Relaxed structures from a DFT study of Ag on Ga's site in InGaAs2 (P-4m2); In and Ga in alternate (001) planes (the real alloy is mostly random)

They can include metastable forms, forms that only their symmetry keeps from distorting, and reference structures, such as a clean host or a free molecule. Many lattices were held, and may come from another functional. Learned potentials proposed many of the starting structures, and made any amorphous part.

A supercell with the defect (1 Ag, 108 As, 53 Ga and 54 In atoms), relaxed in r2SCAN:
216
Lattice="12.459 -12.459 0 12.459 12.459 0 0 0 17.7673" pbc="T T T"
In 12.453 -4.148 0
In 16.618 -4.148 0
In 4.176 0.015 0.047
In 24.897 0.015 0.049
In 12.458 -8.322 0.072
In 4.157 4.137 0.071
As 8.3 -6.224 1.607
As 12.463 -6.208 1.626
As 16.608 -6.207 1.625
As 4.159 -2.107 1.601
As 8.312 -2.077 1.605
As 12.459 -2.068 1.606
As 16.611 -2.068 1.606
As 20.758 -2.078 1.605
As 8.392 2.078 1.59
As 12.481 2.077 1.599
As 16.591 2.078 1.599
As 20.679 2.078 1.591
As 8.311 6.235 1.606
As 12.459 6.219 1.601
As 16.612 6.22 1.601
As 12.453 10.352 1.602
As 12.326 -10.402 1.671
As 4.283 2.057 1.669
Ag 2.075 2.061 2.949
Ga 6.341 2.078 2.938
Ga 22.728 2.078 2.944
Ga 14.535 10.271 2.95
Ga 10.376 -6.23 2.965
Ga 14.536 -6.132 3.007
Ga 6.233 -2.086 2.958
Ga 10.386 -2.077 2.963
Ga 18.684 -2.077 2.963
Ga 14.535 -2.035 2.962
Ga 10.429 2.072 2.965
Ga 14.536 2.074 2.963
Ga 18.643 2.072 2.966
Ga 6.236 6.23 2.964
Ga 10.387 6.221 2.959
Ga 14.535 6.186 2.952
Ga 18.684 6.221 2.96
Ga 10.378 10.374 2.958
As 2.073 -0.141 4.25
As 10.359 -8.309 4.314
As 14.535 -8.202 4.261
As 6.235 -4.162 4.316
As 10.382 -4.151 4.32
As 18.689 -4.151 4.32
As 14.535 -4.069 4.336
As 6.26 -0.003 4.306
As 10.393 -0.003 4.321
As 14.535 0.021 4.326
As 18.676 -0.003 4.321
As 22.809 -0.004 4.309
As 6.252 4.15 4.312
As 10.39 4.149 4.319
As 14.535 4.134 4.324
As 18.68 4.15 4.32
As 14.535 8.227 4.328
As 10.376 8.298 4.316
In 8.298 -8.296 5.929
In 12.48 -8.277 5.867
In 16.591 -8.279 5.865
In 4.16 -4.159 5.921
In 8.308 -4.152 5.928
In 20.763 -4.152 5.928
In 12.454 -4.142 5.934
In 16.617 -4.142 5.934
In 0.007 0.006 5.858
In 4.143 0.008 5.854
In 8.318 -0.004 5.931
In 12.46 0 5.934
In 16.609 0.001 5.934
In 20.751 -0.005 5.932
In 8.313 4.163 5.929
In 12.458 4.156 5.929
In 16.611 4.156 5.929
In 12.452 8.3 5.92
As 12.471 -10.374 7.477
As 8.304 -6.225 7.54
As 12.453 -6.229 7.524
As 16.618 -6.231 7.523
As 4.151 -2.068 7.509
As 8.311 -2.078 7.539
As 12.457 -2.07 7.545
As 16.613 -2.07 7.545
As 20.76 -2.079 7.54
As 4.139 2.084 7.476
As 8.305 2.079 7.53
As 12.457 2.079 7.538
As 16.614 2.079 7.538
As 20.765 2.079 7.53
As 8.307 6.233 7.54
As 12.457 6.229 7.54
As 16.613 6.229 7.54
As 12.46 10.39 7.511
Ga 2.076 2.075 8.848
Ga 10.401 -10.382 8.855
Ga 6.231 -6.226 8.892
Ga 10.388 -6.23 8.885
Ga 14.536 -6.236 8.87
Ga 18.683 -6.23 8.885
Ga 2.077 -2.062 8.868
Ga 6.228 -2.065 8.877
Ga 10.384 -2.078 8.897
Ga 14.535 -2.082 8.893
Ga 18.686 -2.078 8.897
Ga 22.842 -2.066 8.878
Ga 6.211 2.078 8.854
Ga 10.378 2.077 8.887
Ga 14.535 2.077 8.886
Ga 18.693 2.077 8.887
Ga 10.381 6.233 8.892
Ga 14.535 6.236 8.888
As 10.396 -8.314 10.229
As 14.535 -8.315 10.223
As 10.385 -4.159 10.248
As 14.535 -4.164 10.239
As 18.685 -4.159 10.248
As 6.221 -4.145 10.242
As 2.076 0.01 10.227
As 6.215 0.01 10.229
As 10.376 0.002 10.245
As 14.535 0 10.242
As 18.695 0.002 10.246
As 22.855 0.009 10.23
As 6.216 4.145 10.229
As 10.376 4.152 10.244
As 14.535 4.155 10.24
As 18.695 4.152 10.244
As 10.39 8.313 10.242
As 14.536 8.319 10.232
In 8.323 -8.311 11.837
In 12.469 -8.315 11.843
In 8.306 -4.151 11.845
In 20.764 -4.15 11.845
In 0.008 0.01 11.847
In 4.144 0.01 11.847
In 8.292 0.008 11.84
In 12.458 0.001 11.845
In 16.613 0.001 11.846
In 20.779 0.008 11.84
In 4.142 4.144 11.844
In 8.289 4.148 11.837
In 12.457 4.158 11.843
In 16.614 4.158 11.843
In 12.466 8.326 11.85
In 12.465 -4.165 11.853
In 16.606 -4.165 11.853
In 4.146 -4.133 11.85
As 8.316 -6.237 13.449
As 8.302 -2.073 13.445
As 12.462 -2.081 13.449
As 16.61 -2.081 13.449
As 20.769 -2.072 13.446
As 12.458 2.079 13.45
As 8.297 6.222 13.449
As 12.46 6.238 13.445
As 16.612 6.237 13.445
As 12.468 -10.38 13.466
As 12.469 -6.243 13.463
As 16.603 -6.244 13.463
As 4.146 -2.062 13.463
As 4.143 2.078 13.467
As 8.294 2.078 13.455
As 16.614 2.079 13.45
As 20.777 2.078 13.456
As 12.467 10.396 13.462
Ga 10.392 -10.385 14.82
Ga 14.536 -6.251 14.838
Ga 6.234 -6.232 14.794
Ga 10.393 -6.236 14.813
Ga 18.679 -6.235 14.812
Ga 2.077 -2.059 14.835
Ga 6.231 -2.077 14.804
Ga 10.383 -2.078 14.796
Ga 14.536 -2.083 14.805
Ga 18.688 -2.078 14.796
Ga 2.076 2.069 14.842
Ga 6.22 2.074 14.82
Ga 10.378 2.075 14.798
Ga 14.536 2.075 14.802
Ga 18.694 2.075 14.799
Ga 10.379 6.227 14.794
Ga 14.536 6.231 14.8
Ga 10.382 10.382 14.805
As 6.235 -4.16 16.148
As 10.386 -0.003 16.148
As 18.685 -0.003 16.149
As 10.386 4.153 16.148
As 18.686 4.153 16.149
As 10.377 8.299 16.148
As 10.393 -8.311 16.184
As 14.537 -8.328 16.219
As 10.382 -4.153 16.155
As 14.535 -4.159 16.167
As 18.689 -4.153 16.155
As 2.077 0.008 16.216
As 6.231 -0.009 16.164
As 14.536 -0.003 16.154
As 22.84 -0.009 16.166
As 6.22 4.148 16.182
As 14.536 4.153 16.152
As 14.536 8.303 16.158
In 8.296 -8.297 17.764
In 8.305 -4.151 17.763
In 8.315 -0.003 17.76
In 12.458 0 17.759
In 16.613 0.001 17.759
In 20.756 -0.003 17.761
In 8.317 4.162 17.762
In 12.459 4.151 17.757
In 16.612 4.151 17.757
In 8.307 8.308 17.763
In 12.451 8.291 17.753
In 16.62 8.292 17.754
